Calculated properties

Calculations on Mg2HfZr3In6 (space group No. 107) (at 4.5 GPa) with TM yield a density of states within about 0.4 eV of the Fermi level of 0.527 states/eV per atom.

Calculations on Mg3ZnSi2 (space group No. 224) with HISS yield a density of states within about 0.4 eV of the Fermi level of 0.089 states/eV per atom, a shear modulus (Hill average) of 46.69 GPa, a Young's modulus (Hill average) of 112.1 GPa, a highest zone-centre vibration of the computed cell of 345.8 cm⁻¹, an energy of mixing from Mg2Si and Zn2Si in the Fm-3m structure of 21.86 meV/atom and a Poisson's ratio (Hill average) of 0.200.

With HSE, we obtain for ReTiMo2Te8 (space group No. 25) (remark: doubtful: the cells may be in different spin or electronic states, so their differences needn't come from the stated change) a density of states within about 0.4 eV of the Fermi level of 0.256 states/eV per atom, a spin polarisation near the Fermi level of 10.54 % and a largest spin moment on one atom of 0.642 μB.

Calculations on Ca5MgLa4 (space group P2/m) with HISS yield a density of states within about 0.4 eV of the Fermi level of 0.960 states/eV per atom.

With MS-B86bl, we obtain for Sc4HfZrIn2 (space group No. 139) a density of states within about 0.4 eV of the Fermi level of 0.935 states/eV per atom.

With HSE, we obtain for Zr3NbO8 (space group No. 215) a density of states within about 0.4 eV of the Fermi level of 0.371 states/eV per atom.

Calculations on CaLaZnIn (space group No. 44) with HSE12s yield a density of states within about 0.4 eV of the Fermi level of 0.426 states/eV per atom.

Calculations on CGe2Pb4Si (space group I-42m) with HSE yield a density of states within about 0.4 eV of the Fermi level of 0.107 states/eV per atom and an energy of mixing from CGe2Si5 and CGe2Pb5 in the I-42m structure of 162.6 meV/atom.

With vdW-DF3-opt1, we obtain for RuRhPt4Al6 (space group No. 139) a density of states within about 0.4 eV of the Fermi level of 0.280 states/eV per atom.

Calculations on Ti3Zn6Si2Ge (space group No. 12) with r²SCAN+D3(BJ)-ATM yield a density of states within about 0.4 eV of the Fermi level of 0.313 states/eV per atom and an energy of mixing from TiZn2Si and TiZn2Ge in the P4/mmm structure of 1.256 meV/atom.

Calculations on BaSrZnCd3Al2Si2 (space group P1) with HISS+SOC yield a density of states within about 0.4 eV of the Fermi level of 0.219 states/eV per atom and an energy of mixing from Sr2ZnCd3Al2Si2 and Ba2ZnCd3Al2Si2 in the C2 structure of 3.750 meV/atom.

With LDA, we obtain for Au3Tl2InO6 (space group C2/m) a density of states within about 0.4 eV of the Fermi level of 0.272 states/eV per atom.

With GGA-PBEsol, we obtain for Co4Al5Si3 (space group No. 215) a density of states within about 0.4 eV of the Fermi level of 0.630 states/eV per atom, a shear modulus (Hill average) of 56.92 GPa, a Young's modulus (Hill average) of 151.4 GPa, a highest zone-centre vibration of the computed cell of 366.7 cm⁻¹, an energy of mixing from CoSi2 and CoAl2 in the Fm-3m structure of -19.91 meV/atom and a Poisson's ratio (Hill average) of 0.330.

With HSE12s, we obtain for Sr2AgAuCu2Si4 (space group No. 21) a density of states within about 0.4 eV of the Fermi level of 0.270 states/eV per atom, a shear modulus (Hill average) of 50.21 GPa, a Young's modulus (Hill average) of 125.1 GPa, a highest zone-centre vibration of the computed cell of 393.6 cm⁻¹, an energy of mixing from SrAuCuSi2 and SrAgCuSi2 in the I-4m2 structure of -1.168 meV/atom and a Poisson's ratio (Hill average) of 0.246.

With r²SCAN+D3(BJ)-ATM, we obtain for Y2Ag2Sn (space group No. 10) a density of states within about 0.4 eV of the Fermi level of 0.627 states/eV per atom.

Calculations on YZr4O9 (space group No. 1) (at 2.5 GPa) with r²SCAN+D3(BJ) yield a density of states within about 0.4 eV of the Fermi level of 0.295 states/eV per atom.

With r²SCAN-L, we obtain for FeCoSnSi3 (space group No. 5) a density of states within about 0.4 eV of the Fermi level of 0.613 states/eV per atom.

With OFR2, we obtain for Ta2MoAlN2 (space group No. 129) a density of states within about 0.4 eV of the Fermi level of 0.306 states/eV per atom.

Calculations on Zr3Nb5Pd2 (space group No. 38) with GGA-PBEsol yield a density of states within about 0.4 eV of the Fermi level of 1.169 states/eV per atom and a highest zone-centre vibration of the computed cell of 220.2 cm⁻¹.

Calculations on ZrTaGa4Al6 (space group No. 121) with mBEEF (remark: doubtful: the cell isn't fully relaxed) yield a density of states within about 0.4 eV of the Fermi level of 0.389 states/eV per atom and an energy of mixing from TaGa2Al3 and ZrGa2Al3 in the P-4m2 structure of 6.073 meV/atom.

With LDA, we obtain for Ca4ZnAg (space group No. 97) a density of states within about 0.4 eV of the Fermi level of 0.848 states/eV per atom.

Calculations on BaSr3Cu2O4Se2 (space group I4mm) with r²SCAN+rVV10 yield a density of states within about 0.4 eV of the Fermi level of 0.261 states/eV per atom and an energy of mixing from Ba2CuO2Se and Sr2CuO2Se in the P4/mmm structure of 6.020 meV/atom.

Calculations on Mn2C (space group No. 58) with r²SCAN yield a density of states within about 0.4 eV of the Fermi level of 0.434 states/eV per atom, a spin polarisation near the Fermi level of -16.89 %, a highest zone-centre vibration of the computed cell of 676.1 cm⁻¹ and a largest spin moment on one atom of 2.684 μB.

Calculations on Pt4Te4SSe3 (space group No. 8) with rVV10 yield a density of states within about 0.4 eV of the Fermi level of 0.357 states/eV per atom, a shear modulus (Hill average) of 27.99 GPa, a Young's modulus (Hill average) of 71.38 GPa, a Poisson's ratio (Hill average) of 0.275, a longitudinal speed of sound in a polycrystal of 3.166 km/s and a transverse speed of sound in a polycrystal of 1.764 km/s.

With r²SCAN, we obtain for TiTeH2 (space group No. 8) a density of states within about 0.4 eV of the Fermi level of 0.260 states/eV per atom and a highest zone-centre vibration of the computed cell of 1188 cm⁻¹.

With MS0, we obtain for AlB2-type yttrium diboride a density of states within about 0.4 eV of the Fermi level of 0.296 states/eV per atom.

With HSE03, we obtain for PdAl2 (space group No. 225) a density of states within about 0.4 eV of the Fermi level of 0.363 states/eV per atom.

With OFR2, we obtain for Zn2HgTe3 (space group I212121) a density of states within about 0.4 eV of the Fermi level of 0.051 states/eV per atom.

Calculations on MnCo5Pt2 (space group No. 139) with HSE yield a density of states within about 0.4 eV of the Fermi level of 0.279 states/eV per atom, a spin polarisation near the Fermi level of -37.21 % and a largest spin moment on one atom of 4.076 μB.

With GGA-PBEsol, we obtain for Sc3RuLi2 (space group P4/mmm) a density of states within about 0.4 eV of the Fermi level of 0.948 states/eV per atom, a spin polarisation near the Fermi level of 2.01 %, a highest zone-centre vibration of the computed cell of 351.5 cm⁻¹ and a largest spin moment on one atom of 0.093 μB.

With vdW-DF-C09, we obtain for MoAs2 (space group Pa-3) a density of states within about 0.4 eV of the Fermi level of 0.828 states/eV per atom, a spin polarisation near the Fermi level of 42.12 % and a largest spin moment on one atom of 2.024 μB.

Calculations on ScPdCu2Ni2 (space group Imm2) with SCAN+rVV10 yield a density of states within about 0.4 eV of the Fermi level of 0.726 states/eV per atom and an energy of mixing from ScPdNi4 and ScPdCu4 in the F-43m structure of -8.497 meV/atom.